- a-In-Zn-O (cation ratio In:Zn = 1:2), O atom (neighbours Zn at 1.92 Å (which has 4 O), Zn at 1.94 Å (4 O), In at 2.15 Å (6 O)), defect-free, quenched sample 7, 1 eV broadening, energy scale calibrated to ZnO's measured peak: LAK with a full core hole on r²SCAN geometries (remark: such values missed their lab check; a learned potential made the glass) leading-edge position of the O K-edge XAS at σ_abs = 0.25 Mb 531.21 eV, centroid energy of the O K-edge absorption spectrum between 528 and 548 eV 538.38 eV, 1st peak energy in O K-XANES (of 3 peaks) 532.8 eV, position of the 2nd of 3 oxygen K-edge absorption peaks 536.9 eV, photon energy at the 3rd of 3 O K-edge absorption maxima 544.5 eV
- clean rutile SnO2(110), ordered monolayer of the thiol C12H23F3S (R-SH → RS* + H*, R = 12,12,12-trifluorododecyl, H* on a surface anion), 3.11 molecules per nm², 2 per cell: r²SCAN+rVV10 on rev-vdW-DF2 geometries (remark: not checked against measurements; sensitive to the slab's thickness) energy change per molecule on reaction of the gas with the uncoated surface (negative if energy is released) -3.04 eV
- HF2⁻-mediated Sc–O bond cleavage in the Sc(OH)2(H2O)-OSi(OH)3 cluster model of scandium silicate in aqueous solution, 3 further explicit waters, etchant at 1 mol/L, a path on which the metal first binds the new group: LC-ωPBE-D3(BJ)/SMD//B3LYP-D4 (remark: this method missed its lab check; includes the metal's uptake of water; the metal may hold too few waters; forms with a further bridge, which can be much lower, were left out) Gibbs free energy at 25 °C of the 3rd intermediate (bond uncleaved, newly coordinated non-aqua ligand on the metal) minus that of the isolated reactants -85.7 kJ mol⁻¹, ΔG‡ of TS4 (Sc–O bond scission) measured from the separated reactants at 25 °C -62.0 kJ mol⁻¹, Gibbs energy ΔG of the post-reactive complex relative to the reactants at infinite separation (25 °C) -87.4 kJ mol⁻¹
- reaction [CoCl2]2(g) + 8 SiHCl3(g) → Co2Si(s) + 7 SiCl4(g) + 4 H2(g): r²SCAN+rVV10//rev-vdW-DF2 (remark: this method missed its lab check, putting depositions too far uphill) ΔE_elec of reaction -4.60 eV, reaction free energy ΔG(T = 200 °C, p_i = 1 bar for each gas) -4.72 eV, reaction free energy ΔG(T = 300 °C, p_i = 1 bar for each gas) -4.72 eV, reaction free energy ΔG(T = 400 °C, p_i = 1 bar for each gas) -4.72 eV
- a-In-Zn-O (cation ratio In:Zn = 2:1), O atom (bonded to 4 In; 2.88 Å from the defect) at an O vacancy holding one H (charge +1; as H on metal; the missing O was bonded to 3 In; nearest metals In at 2.0 Å, In at 2.3 Å, In at 2.4 Å, In at 3.1 Å and In at 3.2 Å): LAK on r²SCAN geometries (remark: such values missed their lab check; a learned potential made the glass; the structure isn't a minimum in HSE06) C_Q (e²qQ/h) of ¹⁷O -2.58 MHz
- a-In-Ga-O (cation ratio In:Ga = 1:2), In atom (bonded to 6 O; to 5 O without the defect; 2.84 Å from the defect) at an O vacancy (charge +2; the missing O was bonded to 3 Ga; nearest metals Ga at 1.9 Å, Ga at 2.2 Å, Ga at 2.6 Å, In at 2.8 Å and Ga at 3.1 Å): r2SCAN meta-GGA (remark: not checked against measurements; a learned potential made the glass; includes a lasting rearrangement of the glass; without the cell's charged background, about 0.2 eV higher per unit of positive charge; with the core hole its sign may differ) In 1s BE shift (initial state only) vs. mean In BE of the defect-free film 0.25 eV, In 1s binding energy shift without final-state effects, relative to the same atom in the absence of the defect 0.24 eV
- reactant complex of the gas-phase abstraction Pt(CH3)2(cod) + NH2 → Pt(cyclo[CH2CH2CHCHCH2CHCHCH])(CH3)2 + NH3, doublet; cod: 1,5-cyclooctadiene: r²SCAN-D4//ωB97X-D3(BJ) (remark: not checked against measurements) enthalpy relative to the separated reactants at 298 K -43.8 kJ mol⁻¹
- amorphous indium silicon oxide (In:Si = 14:1 in atomic ratio) with interstitial hydrogen, charge -1, with H bonded to In at 1.83 Å, In at 1.96 Å, and 2.27 Å from the nearest O: r2SCAN meta-GGA (remark: a learned potential made the glass; this method's wavenumbers just missed their lab check) highest-frequency H vibrational mode (harmonic) 1516 1/cm, net Bader charge of H -0.42 e